Calculated properties

the reaction N2* → 2 N* on Mo(110) precovered with 10.7 F per nm², 1.12 nm² cell / harmonic transition-state theory on optB88-vdW//rev-vdW-DF2 (remark: the same calculation in rev-vdW-DF2 missed its lab check on clean surfaces' barriers; the layer has a lower arrangement that the search missed; the layer rearranges into a higher form than its reference, and a lower one may exist; any barrier to entering the layer is left out) / log10 of the reactive sticking probability at 300 °C, assuming no blocking by the layer: -2.1
reaction Ru(EtCp)(dmpd)* → Ru(CH3C(CH)CHC(CH2)CH3)(EtCp)* + H* on Ru(0001) precovered with 0.6 dmpd per nm², 1.59 nm² cell, dmpd: 2,4-dimethylpentadienyl / harmonic transition-state theory on rev-vdW-DF2 (remark: this method missed its lab check on clean surfaces' barriers; any barrier to entering the layer is left out; may be too fast, as any rise to the separated fragments isn't counted) / log10 of the reactive sticking probability at 300 °C, assuming no blocking by the layer: 0.0
CH₃CHCH₂* dissociation to CH₂CHCH₂* + H* on CO/Rh(111) with 9.9 CO species/nm², supercell area of 1.01 nm² / harmonic transition-state theory on RPBE//rev-vdW-DF2 (remark: any barrier to entering the layer is left out) / log10 of the reactive sticking probability at 300 °C, assuming no blocking by the layer: -23.6